{"formula": "monoclinic hafnium dioxide", "sg": "P2₁/c, no. 14", "case": "point defect Li_Hf, charge -2, spin 1/2, about C1 symmetry, nucleus: Hf with 7 O at 2.04 to 2.22 Å, 2.21 Å from the atom with the most spin", "xc": "r2SCAN on HSE06 geometries", "remark": "this charge is never the stable one; the isotropic part lacks core polarization", "¹⁷⁷Hf isotropic hyperfine parameter a_iso [MHz]": -18.0, "¹⁷⁷Hf anisotropic hyperfine parameter b (A∥ = a + 2b) [MHz]": -0.71}
{"formula": "WO₂I₂* on W(110)", "xc": "r2SCAN+rVV10//rev-vdW-DF2", "remark": "the same calculation in rev-vdW-DF2 missed its lab check; some starts fell apart, so it may be short-lived", "adsorption energy, with more negative values meaning stronger binding [eV]": -6.04, "ΔE_form (ref. W(s), HI(g), H₂O(g), H₂(g)) [eV]": -6.58}
{"formula": "(La, F) co-doped anatase TiO₂ (1 La_Ti + 1 F_O in 8 f.u.)", "case": "lowest arrangement found, stress-free, space group Cm, the ideal anatase cell's axes a ≤ b", "xc": "PBEsol on r2SCAN+rVV10 geometries", "remark": "not checked against measurements; functionals give different space groups", "average Born effective charge of O along the a axis [e]": -2.76, "mean Born charge of oxygen in the b direction [e]": -3.23, "mean O Born charge Z* parallel to the c axis [e]": -2.85, "average Born effective charge of F along the a axis [e]": -3.54, "mean Born charge of fluorine in the b direction [e]": -0.90, "mean F Born charge Z* parallel to the c axis [e]": -0.89}
{"formula": "polar orthorhombic zirconium oxide", "case": "point defect As_O, on the 4a site with 3 Zr + 1 O neighbours at a mean 2.23 Å, with the pure elements as reservoirs", "xc": "r2SCAN with HSE06 band edges", "remark": "not checked against measurements", "E_form (EF at midgap) [eV]": 8.69, "favored charge state for the Fermi level at the gap center [e]": 1}